Q: What does PET-MAD-S 1.6+D3(BJ) (machine-learned potential) give for Al8P3As5 (R3m)?
A: The enthalpy of formation is -0.64 eV atom⁻¹.

Q: What does SevenNet-l3i5 (machine-learned potential) give for ditungsten nitride (#141)?
A: The enthalpy of formation is -0.06 eV atom⁻¹.
When W2N (face-centred cubic, Fm-3m) is measured, the formation enthalpy is -17.2 kcal/mol.

Task: estimate the SCAN result for Ta6CN2 (#12) (remark: doubtful: it includes the strain energy of another functional's geometry).
Answer: enthalpy of formation -0.79 eV atom⁻¹

Task: estimate the GGA-PBE result for SrCaSn2O6 (P4/mmm).
Answer: enthalpy of formation -2.12 eV atom⁻¹

Task: estimate the PBEsol+D3(BJ) result for Ga3Al2B3N8 (Pmm2) (remark: doubtful: it includes the strain energy of another functional's geometry).
Answer: enthalpy of formation -0.45 eV atom⁻¹

Task: estimate the DFT-LDA result for InGa2AlS6 (#146) (remark: doubtful: it includes the strain energy of another functional's geometry).
Answer: enthalpy of formation -0.78 eV atom⁻¹

Task: estimate the RPBE result for AuCdGe8 (#65).
Answer: enthalpy of formation 0.21 eV atom⁻¹

Q: What does GGA-PBEsol give for cubic double perovskite barium bismuthate?
A: The enthalpy of formation is -1.87 eV atom⁻¹.

Q: What does r2SCAN meta-GGA give for WMoO6 (#51)?
A: The enthalpy of formation is -2.11 eV atom⁻¹.

Task: estimate the WC result for In3Ga3N4As2 (#156) (remark: doubtful: it includes the strain energy of another functional's geometry).
Answer: enthalpy of formation -0.14 eV atom⁻¹

Task: estimate the GGA-PBE result for K6Na3MnSb4 (#194).
Answer: enthalpy of formation -0.37 eV atom⁻¹

Task: estimate the GGA-PBEsol result for In4AlP2Sb3 (R3m).
Answer: enthalpy of formation -0.08 eV atom⁻¹

Task: estimate the GGA-PBE result for HfSi5C6 (Pm).
Answer: enthalpy of formation -0.14 eV atom⁻¹

Task: estimate the MACE-MPA-0 (machine-learned potential) result for Lu2PtCoC2 (#47).
Answer: enthalpy of formation -0.47 eV atom⁻¹

Q: What does GGA-PBE give for MoWN2 (Imm2)?
A: The enthalpy of formation is -0.22 eV atom⁻¹.

Q: What does GGA-PBEsol give for iron arsenide (#194) (from an initial WZ structure) (remark: not the ground state)?
A: The enthalpy of formation is 0.22 eV atom⁻¹.
Experiment gives FeAs (westerveldite, Pnma) a formation enthalpy of -43.51 kJ/mol (298.15 K).